{"compound": "hexagonal Zr₅AgBi₃", "space_group": "P6₃/mcm", "method": "r2SCAN", "Zr-4d N(EF) per eV per Zr atom": 0.68, "Ag-4d N(EF) per eV per Ag atom": 0.066, "Bi-6s N(EF) per eV per Bi atom": 0.011, "Bi-6p N(EF) per eV per Bi atom": 0.078}
{"compound": "Sc2Pd6Ga", "space_group": "R-3m", "method": "r2SCAN", "Sc-3d N(EF) per eV per Sc atom": 0.46, "Pd-4d N(EF) per eV per Pd atom": 0.12, "Ga-4s N(EF) per eV per Ga atom": 0.060, "Ga-4p N(EF) per eV per Ga atom": 0.24}
{"compound": "monoclinic Ca₂CuIn₃", "space_group": "Cm", "method": "r2SCAN", "Ca-3d N(EF) per eV per Ca atom": 0.39, "Cu-3d N(EF) per eV per Cu atom": 0.090, "In-5s N(EF) per eV per In atom": 0.038, "In-5p N(EF) per eV per In atom": 0.44}
{"compound": "tetragonal ScPd₇Ge₂", "space_group": "I4/mmm", "method": "r2SCAN", "Sc-3d N(EF) per eV per Sc atom": 0.31, "Pd-4d N(EF) per eV per Pd atom": 0.15, "Ge-4s N(EF) per eV per Ge atom": 0.077, "Ge-4p N(EF) per eV per Ge atom": 0.37}
{"compound": "orthorhombic Hf₆PtZn₅", "space_group": "Immm", "method": "r2SCAN", "Hf-5d N(EF) per eV per Hf atom": 1.00, "Pt-5d N(EF) per eV per Pt atom": 1.04, "Zn-3d N(EF) per eV per Zn atom": 0.014}
{"compound": "Au6Zn5", "space_group": "Immm", "method": "r2SCAN", "Au-5d N(EF) per eV per Au atom": 0.065, "Zn-3d N(EF) per eV per Zn atom": 0.006}
{"compound": "monoclinic Ni₃O₄", "space_group": "C2/m", "method": "r2SCAN+U", "Ni-3d N(EF) per eV per Ni atom": 0.027, "O-2p N(EF) per eV per O atom": 0.035}
{"compound": "monoclinic PdAlTe₄", "space_group": "C2/m", "method": "r2SCAN+rVV10", "Pd-4d N(EF) per eV per Pd atom": 0.14, "Al-3p N(EF) per eV per Al atom": 0.086, "Te-5s N(EF) per eV per Te atom": 0.015, "Te-5p N(EF) per eV per Te atom": 0.54}